Calculated properties

Calculations on a Ga atom (bonded to 4 O at 1.82 to 1.87 Å) (the lower in coupling of 2 such) in amorphous Ga-Zn-O with Ga:Zn = 5:1 (pristine structure from quench run 7) with HSE06 on r2SCAN geometries (remark: such values missed their lab check; a learned potential made the glass) yield a C_Q(⁷¹Ga) of -11.3 MHz.
With LAK on r2SCAN geometries, we obtain for a Ga atom (bonded to 5 O; 2.98 Å from the defect) at an O vacancy (charge 0; the missing O was bonded to 3 Ga; nearest metals Ga at 1.4 Å, Ga at 1.8 Å, Ga at 2.2 Å, Ga at 2.8 Å and Ga at 3.0 Å) in amorphous Ga2O3 (remark: such values missed their lab check; a learned potential made the glass) a C_Q(⁷¹Ga) of 14.4 MHz.